solid Mo(dmamp)2(NtBu)2, molecular crystal, P1̄ symmetry, primitive-cell Z = 2, hypothetical structure with the W analogue as template; r²SCAN-D4//rev-vdW-DF2 (remark: the same calculation in rev-vdW-DF2 missed its lab check on differences between like compounds); static sublimation energy without vibrational contributions: 112.7 kJ/mol; latent heat of sublimation at 298 K, estimated by subtracting 2RT from the static energy: 107.8 kJ/mol; DFT-D4 dispersion term in the electronic sublimation energy: 84.7 kJ/mol
solid C3H9NOSi (SMILES CC(C)=NO[SiH3]), molecular solid, P21/c, 4 f.u. per primitive cell; r²SCAN+rVV10//rev-vdW-DF2 (remark: the same calculation in rev-vdW-DF2 missed its lab check on differences between like compounds); static sublimation energy without vibrational contributions: 67.4 kJ/mol; enthalpy of sublimation at 298 K: 61.8 kJ/mol
solid Al(C9H22N3Si)(Me)2 (C9H22N3Si has SMILES [CH2-][Si](C)(C)C1N(C)CN(C)CN1C), molecular solid, P21/c, 4 f.u. per primitive cell; r²SCAN+rVV10//rev-vdW-DF2 (remark: the same calculation in rev-vdW-DF2 missed its lab check on differences between like compounds); static sublimation energy without vibrational contributions: 117.4 kJ/mol; latent heat of sublimation at 298 K, estimated by subtracting 2RT from the static energy: 112.5 kJ/mol
sublimation 1/2 Os2(C5HF6N2)2(CO)6(s) → OsC8F6HN2O3(g) (C5HF6N2 has SMILES FC(F)(F)c1cc(C(F)(F)F)[n-]n1), molecular solid, P4̄21m, 2 f.u. per primitive cell; r²SCAN+rVV10//rev-vdW-DF2 (remark: the same calculation in rev-vdW-DF2 missed its lab check on differences between like compounds); static sublimation energy without vibrational contributions: 327.7 kJ/mol; enthalpy of sublimation at 298 K: 318.8 kJ/mol
the sublimation 1/2 In2(CH2SiMe3)4(OiPr)2(s) → InC11H29OSi2(g) (CH2SiMe3 has SMILES C[Si](C)(C)[CH2-]), molecular crystal, space group P-1, 2 formula units per primitive cell; r²SCAN+rVV10//rev-vdW-DF2 (remark: the same calculation in rev-vdW-DF2 missed its lab check on differences between like compounds); static sublimation energy without vibrational contributions: 188.6 kJ/mol; latent heat of sublimation at 298 K, estimated by subtracting 2RT from the static energy: 183.7 kJ/mol
solid Mo2(C8H18N2)3 (C8H18N2 has SMILES CC(C)[N-]CC[N-]C(C)C), molecular crystal, space group C2/c, 2 formula units per primitive cell; rev-vdW-DF2 (remark: this method missed its lab check on differences between like compounds; this functional's sublimation energies depend on the pseudopotentials); static sublimation energy without vibrational contributions: 148.2 kJ/mol; latent heat of sublimation at 298 K, estimated by subtracting 2RT from the static energy: 143.3 kJ/mol; crystal dissociation energy into unrelaxed monomers: 152.3 kJ/mol; molecular relaxation energy (gas-phase minimum minus isolated molecule at its crystal geometry): -4.1 kJ/mol
solid Al2(tBu)4(N2H4)(N2H2), molecular crystal, space group C2/c, 2 formula units per primitive cell; rev-vdW-DF2 (remark: this method missed its lab check on differences between like compounds; this functional's sublimation energies depend on the pseudopotentials); static sublimation energy without vibrational contributions: 200.5 kJ/mol; latent heat of sublimation at 298 K, estimated by subtracting 2RT from the static energy: 195.5 kJ/mol; crystal dissociation energy into unrelaxed monomers: 262.9 kJ/mol; molecular relaxation energy (gas-phase minimum minus isolated molecule at its crystal geometry): -62.5 kJ/mol
solid-state Mn(CO)₄(NO), molecular solid, C2/c, 2 f.u. per primitive cell; r²SCAN+rVV10//rev-vdW-DF2 (remark: the same calculation in rev-vdW-DF2 missed its lab check on differences between like compounds; the crystal's bond lengths may be wrong, to judge by measurements); static sublimation energy without vibrational contributions: 66.3 kJ/mol; enthalpy of sublimation at 298 K: 61.5 kJ/mol
solid Al(C14H22N5)(Me)2 (C14H22N5 has SMILES Cc1cc(C)n(CC[N-]CCn2nc(C)cc2C)n1), molecular solid, P21/c, 4 f.u. per primitive cell; PBE0-D4//rev-vdW-DF2 (remark: the same calculation in rev-vdW-DF2 missed its lab check on differences between like compounds); static sublimation energy without vibrational contributions: 128.7 kJ/mol; latent heat of sublimation at 298 K, estimated by subtracting 2RT from the static energy: 123.7 kJ/mol; DFT-D4 dispersion term in the electronic sublimation energy: 121.9 kJ/mol
solid Mg(C8H20N2)(hfac)2 (C8H20N2 has SMILES CCN(CC)CCN(C)C), molecular crystal, space group P21/c, 4 formula units per primitive cell, an ordered model of a disordered crystal; rev-vdW-DF2 (remark: this method missed its lab check on differences between like compounds; this functional's sublimation energies depend on the pseudopotentials); static sublimation energy without vibrational contributions: 121.3 kJ/mol; latent heat of sublimation at 298 K, estimated by subtracting 2RT from the static energy: 116.3 kJ/mol; crystal dissociation energy into unrelaxed monomers: 126.5 kJ/mol; molecular relaxation energy (gas-phase minimum minus isolated molecule at its crystal geometry): -5.2 kJ/mol
solid C10H30O3Si7 (SMILES C[Si]12O[Si]3(C)[Si](C)(C)[Si](C)(O1)[Si](C)(C)[Si](C)(O2)[Si]3(C)C), molecular crystal, space group C2/m, 2 formula units per primitive cell; r²SCAN+rVV10//rev-vdW-DF2 (remark: the same calculation in rev-vdW-DF2 missed its lab check on differences between like compounds); static sublimation energy without vibrational contributions: 114.4 kJ/mol; latent heat of sublimation at 298 K, estimated by subtracting 2RT from the static energy: 109.5 kJ/mol
solid Ti(C18H24N2)(NMe2)2 (C18H24N2 has SMILES CC1(C)CC(C)(C)CC(c2ccc[n-]2)(c2ccc[n-]2)C1), molecular solid, P21/c, 4 f.u. per primitive cell; rev-vdW-DF2 (remark: this method missed its lab check on differences between like compounds; this functional's sublimation energies depend on the pseudopotentials); static sublimation energy without vibrational contributions: 146.1 kJ/mol; latent heat of sublimation at 298 K, estimated by subtracting 2RT from the static energy: 141.2 kJ/mol; crystal dissociation energy into unrelaxed monomers: 151.8 kJ/mol; molecular relaxation energy (gas-phase minimum minus isolated molecule at its crystal geometry): -5.6 kJ/mol
solid In(C5H6ClO2)3 (C5H6ClO2 has SMILES CC(=O)C(Cl)=C(C)[O-]), molecular crystal, C2/c symmetry, primitive-cell Z = 2, hypothetical structure with the Fe analogue as template; r²SCAN+rVV10//rev-vdW-DF2 (remark: the same calculation in rev-vdW-DF2 missed its lab check on differences between like compounds); static sublimation energy without vibrational contributions: 164.3 kJ/mol; latent heat of sublimation at 298 K, estimated by subtracting 2RT from the static energy: 159.4 kJ/mol
solid Hf(C8H13O3)4 (C8H13O3 has SMILES CC([O-])=CC(=O)OC(C)(C)C), molecular crystal, I41/a symmetry, primitive-cell Z = 2, hypothetical structure with the Zr analogue as template; rev-vdW-DF2 (remark: this method missed its lab check on differences between like compounds; this functional's sublimation energies depend on the pseudopotentials); static sublimation energy without vibrational contributions: 197.8 kJ/mol; enthalpy of sublimation at 298 K: 193.6 kJ/mol; crystal dissociation energy into unrelaxed monomers: 202.7 kJ/mol; molecular relaxation energy (gas-phase minimum minus isolated molecule at its crystal geometry): -4.9 kJ/mol
solid C10H24Cl2N6Si (SMILES CN(C)C(=N[Si](Cl)(Cl)N=C(N(C)C)N(C)C)N(C)C), molecular crystal, P21/c symmetry, primitive-cell Z = 4, hypothetical structure with the Ge analogue as template; r²SCAN-D4//rev-vdW-DF2 (remark: the same calculation in rev-vdW-DF2 missed its lab check on differences between like compounds); static sublimation energy without vibrational contributions: 126.1 kJ/mol; latent heat of sublimation at 298 K, estimated by subtracting 2RT from the static energy: 121.2 kJ/mol; DFT-D4 dispersion term in the electronic sublimation energy: 73.9 kJ/mol
the sublimation Mo2(O2CCF3)4(s) → Mo2(O2CCF3)4(g), molecular crystal, space group P-1, 1 formula unit per primitive cell; PBE0-D4//rev-vdW-DF2 (remark: the same calculation in rev-vdW-DF2 missed its lab check on differences between like compounds); static sublimation energy without vibrational contributions: 124.7 kJ/mol; enthalpy of sublimation at 298 K: 118.2 kJ/mol; DFT-D4 dispersion term in the electronic sublimation energy: 122.4 kJ/mol
solid Ti(C10H18P3)2 (C10H18P3 has SMILES CC(C)(C)c1p[p-]c(C(C)(C)C)p1), molecular crystal, space group C2221, 2 formula units per primitive cell, an ordered model of a disordered crystal; r²SCAN+rVV10//rev-vdW-DF2 (remark: the same calculation in rev-vdW-DF2 missed its lab check on differences between like compounds); static sublimation energy without vibrational contributions: 153.8 kJ/mol; latent heat of sublimation at 298 K, estimated by subtracting 2RT from the static energy: 148.9 kJ/mol
solid Hf(C6H10NO2)2(OtBu)2 (C6H10NO2 has SMILES CC([O-])=CC(=O)N(C)C), molecular crystal, C2/c symmetry, primitive-cell Z = 2, hypothetical structure with the Ti analogue as template; PBE0-D4//rev-vdW-DF2 (remark: the same calculation in rev-vdW-DF2 missed its lab check on differences between like compounds); static sublimation energy without vibrational contributions: 133.1 kJ/mol; latent heat of sublimation at 298 K, estimated by subtracting 2RT from the static energy: 128.1 kJ/mol; DFT-D4 dispersion term in the electronic sublimation energy: 141.3 kJ/mol
the sublimation In2(C7H8NO)2(Me)4(s) → In2(C7H8NO)2(Me)4(g) (C7H8NO has SMILES CC([O-])c1ccccn1), molecular crystal, space group P2/c, 2 formula units per primitive cell, hypothetical packing copied from the Ga analogue; rev-vdW-DF2 (remark: this method missed its lab check on differences between like compounds; this functional's sublimation energies depend on the pseudopotentials); static sublimation energy without vibrational contributions: 159.2 kJ/mol; latent heat of sublimation at 298 K, estimated by subtracting 2RT from the static energy: 154.2 kJ/mol; crystal dissociation energy into unrelaxed monomers: 165.5 kJ/mol; molecular relaxation energy (gas-phase minimum minus isolated molecule at its crystal geometry): -6.3 kJ/mol
the sublimation 1/2 Ga2(tBu)2(NEtMe)2Cl2(s) → GaC7ClH17N(g), molecular crystal, space group P-421c, 4 formula units per primitive cell, hypothetical packing copied from the Al analogue; rev-vdW-DF2 (remark: this method missed its lab check on differences between like compounds; this functional's sublimation energies depend on the pseudopotentials); static sublimation energy without vibrational contributions: 158.0 kJ/mol; latent heat of sublimation at 298 K, estimated by subtracting 2RT from the static energy: 153.0 kJ/mol
solid Sn(C12H26N2) (C12H26N2 has SMILES CC([N-]C(C)(C)C)C(C)[N-]C(C)(C)C), molecular crystal, space group P21/c, 8 formula units per primitive cell; PBE0-D4//rev-vdW-DF2 (remark: the same calculation in rev-vdW-DF2 missed its lab check on differences between like compounds); static sublimation energy without vibrational contributions: 94.1 kJ/mol; latent heat of sublimation at 298 K, estimated by subtracting 2RT from the static energy: 89.1 kJ/mol; DFT-D4 dispersion term in the electronic sublimation energy: 104.9 kJ/mol
solid Hf(C5Me5)(CH6B)3 (CH6B has SMILES [BH3-]C), molecular crystal, space group P43, 4 formula units per primitive cell, hypothetical packing copied from the Zr analogue; PBE0-D4//rev-vdW-DF2 (remark: the same calculation in rev-vdW-DF2 missed its lab check on differences between like compounds); static sublimation energy without vibrational contributions: 94.8 kJ/mol; latent heat of sublimation at 298 K, estimated by subtracting 2RT from the static energy: 89.8 kJ/mol; DFT-D4 dispersion term in the electronic sublimation energy: 106.2 kJ/mol
sublimation Zn2(C10H12NO)2(Et)2(s) → Zn2(C10H12NO)2(Et)2(g) (C10H12NO has SMILES CC(C)N=c1cccccc1[O-]), molecular solid, space group: P1̄, formula units per primitive cell: 1; rev-vdW-DF2 (remark: this method missed its lab check on differences between like compounds; this functional's sublimation energies depend on the pseudopotentials); static sublimation energy without vibrational contributions: 176.6 kJ/mol; latent heat of sublimation at 298 K, estimated by subtracting 2RT from the static energy: 171.6 kJ/mol; crystal dissociation energy into unrelaxed monomers: 191.2 kJ/mol; molecular relaxation energy (gas-phase minimum minus isolated molecule at its crystal geometry): -14.6 kJ/mol
sublimation Ga2(OtBu)6(s) → Ga2(OtBu)6(g), molecular crystal, space group P-1, 1 formula unit per primitive cell, hypothetical packing copied from the In analogue, an ordered model of a disordered crystal; r²SCAN-D4//rev-vdW-DF2 (remark: the same calculation in rev-vdW-DF2 missed its lab check on differences between like compounds); static sublimation energy without vibrational contributions: 123.8 kJ/mol; enthalpy of sublimation at 298 K: 120.5 kJ/mol; DFT-D4 dispersion term in the electronic sublimation energy: 95.1 kJ/mol
sublimation 1/4 Zn4(OCH2tBu)4(Et)4(s) → ZnC7H16O(g), molecular solid, P42/n, 2 f.u. per primitive cell; rev-vdW-DF2 (remark: this method missed its lab check on differences between like compounds; this functional's sublimation energies depend on the pseudopotentials); static sublimation energy without vibrational contributions: 146.8 kJ/mol; enthalpy of sublimation at 298 K: 142.2 kJ/mol
solid C9H21O3Sb (SMILES CC(C)[O][Sb]([O]C(C)C)[O]C(C)C), molecular solid, SG Pbca, 8 f.u./cell; r²SCAN-D4//rev-vdW-DF2 (remark: the same calculation in rev-vdW-DF2 missed its lab check on differences between like compounds); static sublimation energy without vibrational contributions: 95.8 kJ/mol; latent heat of sublimation at 298 K, estimated by subtracting 2RT from the static energy: 90.9 kJ/mol; DFT-D4 dispersion term in the electronic sublimation energy: 53.1 kJ/mol
solid Hf(C11H19O4)2(OtBu)2 (C11H19O4 has SMILES CC(C)(C)OC(=O)C=C([O-])OC(C)(C)C), molecular crystal, space group P-1, 4 formula units per primitive cell, hypothetical packing copied from the Zr analogue, an ordered model of a disordered crystal; r²SCAN+rVV10//rev-vdW-DF2 (remark: the same calculation in rev-vdW-DF2 missed its lab check on differences between like compounds); static sublimation energy without vibrational contributions: 163.4 kJ/mol; latent heat of sublimation at 298 K, estimated by subtracting 2RT from the static energy: 158.5 kJ/mol
the sublimation Al2(C6H14NO)2(Me)4(s) → Al2(C6H14NO)2(Me)4(g) (C6H14NO has SMILES CNCC(C)(C)C[O-]), molecular crystal, space group P21/c, 2 formula units per primitive cell; PBE0-D4//rev-vdW-DF2 (remark: the same calculation in rev-vdW-DF2 missed its lab check on differences between like compounds); static sublimation energy without vibrational contributions: 123.5 kJ/mol; latent heat of sublimation at 298 K, estimated by subtracting 2RT from the static energy: 118.5 kJ/mol; DFT-D4 dispersion term in the electronic sublimation energy: 122.4 kJ/mol
solid Cu(C7H10)(C5F7O2) (C7H10 has SMILES C=C(C)C#CCC, C5F7O2 has SMILES O=C(C(F)=C([O-])C(F)(F)F)C(F)(F)F), molecular solid, P21/c, 4 f.u. per primitive cell; PBE0-D4//rev-vdW-DF2 (remark: the same calculation in rev-vdW-DF2 missed its lab check on differences between like compounds); static sublimation energy without vibrational contributions: 102.7 kJ/mol; enthalpy of sublimation at 298 K: 97.7 kJ/mol; DFT-D4 dispersion term in the electronic sublimation energy: 109.5 kJ/mol
solid Cu(tfac)2, molecular solid, space group: P1̄, formula units per primitive cell: 1; PBE0-D4//rev-vdW-DF2 (remark: the same calculation in rev-vdW-DF2 missed its lab check on differences between like compounds); static sublimation energy without vibrational contributions: 121.0 kJ/mol; enthalpy of sublimation at 298 K: 114.6 kJ/mol; DFT-D4 dispersion term in the electronic sublimation energy: 116.4 kJ/mol
solid-state Ru(C₅H₅)(CO)₂I, ordered representation of a disordered molecular crystal, in space group P21/c, primitive cell containing 4 formula units; r²SCAN+rVV10//rev-vdW-DF2 (remark: the same calculation in rev-vdW-DF2 missed its lab check on differences between like compounds); static sublimation energy without vibrational contributions: 107.2 kJ/mol; enthalpy of sublimation at 298 K: 102.1 kJ/mol
the sublimation Zn2(C6H19N4Si)2(Et)2(s) → Zn2(C6H19N4Si)2(Et)2(g) (C6H19N4Si has SMILES CN(C)[Si]([NH-])(N(C)C)N(C)C), molecular crystal, space group P21/c, 2 formula units per primitive cell; r²SCAN+rVV10//rev-vdW-DF2 (remark: the same calculation in rev-vdW-DF2 missed its lab check on differences between like compounds); static sublimation energy without vibrational contributions: 171.1 kJ/mol; latent heat of sublimation at 298 K, estimated by subtracting 2RT from the static energy: 166.1 kJ/mol